DFT results

* TaCrPt6 (space group P4/mmm): r²SCAN enthalpy of formation -0.57 eV/atom
* GaTaO4 (space group No. 60): r²SCAN m*_DOS (electrons) 0.87 mₑ, conduction band effective density of states N_c at 300 K 2e+19 per cm³, gap to the next-higher conduction band 0.54 eV, valence-band hole effective mass 2.1 mₑ, valence band DOS mass 3.3 mₑ, hole effective density of states (Nv) at 300 K 1.5e+20 per cm³
* La3Ni6Zn5 (space group No. 71): r²SCAN width of the energy range where the principal components of Re ε differ in sign 0.00 eV, avg. Im ε_inter for λ from 800 to 2500 nm 40
* NiAgZn2 (space group No. 123): r²SCAN Ni atomic magnetic moment μ(Ni) 0.26 μ_B
* Sr6Co(CN2)2N3 (space group No. 18): r²SCAN K/G 2.23, compressional wave velocity 4.87 km s⁻¹, transverse wave speed c_T 2.58 km s⁻¹, average sound speed v_avg 2.89 km s⁻¹, Debye temperature θ_D 332 K, theoretical minimum κ_L 0.83 W/m-K
* CaBiGa2O6 (space group No. 146): r²SCAN bulk modulus 147 GPa
* LaYFe2Si2 (space group P4mm): r²SCAN density of states at the Fermi level 0.68 per eV per atom
* Bi3InTe4 (space group No. 139): r2SCAN+rVV10 density of states at the Fermi level with spin-orbit coupling 0.44 per eV per atom
* ZrIrZnAl (space group No. 216): r²SCAN n(Zr 4d) per atom summed over filled states 3.4, band center ε_4d − E_VBM of occupied Zr states -2.70 eV, n(Ir 5d) per atom summed over filled states 8.1, band center ε_5d − E_VBM of occupied Ir states -3.06 eV, n(Zn 3d) per atom summed over filled states 9.9, band center ε_3d − E_VBM of occupied Zn states -7.88 eV
* Mg2Rh5AlB2 (space group No. 127): r²SCAN L* (CIELAB colour) 74, CIELAB red-green coordinate a* 2, b* (CIELAB color) 1, CIELAB chroma 2
* Sr2Ni3 (space group No. 64): r²SCAN bulk modulus 60 GPa
* Mn3(SeO3)4 (space group No. 2): r2SCAN+U+rVV10 hole effective mass at 2° from [1−11] 3.5 mₑ, hole effective mass m_h* at 13° from [010] 10 mₑ, hole effective mass at 22° from [1−1−1] 25 mₑ